DFT results

With DFT (r2SCAN), we obtain for tetragonal Ba2Pt3AuGa4 (space group P-4m2) a states at the Fermi level per eV per atom of its element (Ba 5d) of 0.55, a states at the Fermi level per eV per atom of its element (Pt 5d) of 0.29, a states at the Fermi level per eV per atom of its element (Au 5d) of 0.11, a states at the Fermi level per eV per atom of its element (Ga 4s) of 0.071 and a states at the Fermi level per eV per atom of its element (Ga 4p) of 0.62.

Calculations on monoclinic Na2NiRhO4 (space group P2/m) with r2SCAN+U yield a states at the Fermi level per eV per atom of its element (Ni 3d) of 0.14, a states at the Fermi level per eV per atom of its element (Rh 4d) of 1.37 and a states at the Fermi level per eV per atom of its element (O 2p) of 0.28.

With r2SCAN+rVV10, we obtain for monoclinic AuSbSe (space group Cm) a states at the Fermi level per eV per atom of its element (Au 5d) of 0.058, a states at the Fermi level per eV per atom of its element (Sb 5s) of 0.026, a states at the Fermi level per eV per atom of its element (Sb 5p) of 0.34 and a states at the Fermi level per eV per atom of its element (Se 4p) of 0.16.

Calculations on Mg2ZnIn2 (space group Amm2) with DFT (r2SCAN) yield a states at the Fermi level per eV per atom of its element (Zn 3d) of 0.008, a states at the Fermi level per eV per atom of its element (In 5s) of 0.093 and a states at the Fermi level per eV per atom of its element (In 5p) of 0.46.

Calculations on monoclinic IrBi2 (space group P21/c) with r2SCAN+rVV10 yield a states at the Fermi level per eV per atom of its element (Ir 5d) of 0.062, a states at the Fermi level per eV per atom of its element (Bi 6s) of 0.009 and a states at the Fermi level per eV per atom of its element (Bi 6p) of 0.061.

Calculations on hexagonal LaZn2 (space group P6/mmm) with DFT (r2SCAN) yield a states at the Fermi level per eV per atom of its element (La 5d) of 1.53, a states at the Fermi level per eV per atom of its element (La 4f) of 0.15 and a states at the Fermi level per eV per atom of its element (Zn 3d) of 0.012.

With DFT (r2SCAN), we obtain for monoclinic Ta2V2C3 (space group C2/m) a states at the Fermi level per eV per atom of its element (Ta 5d) of 0.43, a states at the Fermi level per eV per atom of its element (V 3d) of 1.12 and a states at the Fermi level per eV per atom of its element (C 2p) of 0.094.

With DFT (r2SCAN), we obtain for tetragonal La5AuGa4 (space group P4/mmm) a states at the Fermi level per eV per atom of its element (La 5d) of 0.80, a states at the Fermi level per eV per atom of its element (La 4f) of 0.094, a states at the Fermi level per eV per atom of its element (Au 5d) of 0.19, a states at the Fermi level per eV per atom of its element (Ga 4s) of 0.037 and a states at the Fermi level per eV per atom of its element (Ga 4p) of 0.39.

With DFT (r2SCAN), we obtain for Sr3N2 (space group R-3) a states at the Fermi level per eV per atom of its element (Sr 4d) of 0.006 and a states at the Fermi level per eV per atom of its element (N 2p) of 0.059.

With DFT (r2SCAN), we obtain for orthorhombic YSc3Hf (space group Pmma) a states at the Fermi level per eV per atom of its element (Y 4d) of 0.97, a states at the Fermi level per eV per atom of its element (Sc 3d) of 1.06 and a states at the Fermi level per eV per atom of its element (Hf 5d) of 1.16.

With DFT (r2SCAN), we obtain for tetragonal BaIn2Sn2 (space group I4/mmm) a states at the Fermi level per eV per atom of its element (Ba 5d) of 0.33, a states at the Fermi level per eV per atom of its element (In 5s) of 0.15, a states at the Fermi level per eV per atom of its element (In 5p) of 0.20, a states at the Fermi level per eV per atom of its element (Sn 5s) of 0.088 and a states at the Fermi level per eV per atom of its element (Sn 5p) of 0.38.

With DFT (r2SCAN), we obtain for BaPtZnGe2 (space group I-4m2) a states at the Fermi level per eV per atom of its element (Ba 5d) of 0.42, a states at the Fermi level per eV per atom of its element (Pt 5d) of 0.33, a states at the Fermi level per eV per atom of its element (Zn 3d) of 0.018, a states at the Fermi level per eV per atom of its element (Ge 4s) of 0.046 and a states at the Fermi level per eV per atom of its element (Ge 4p) of 0.44.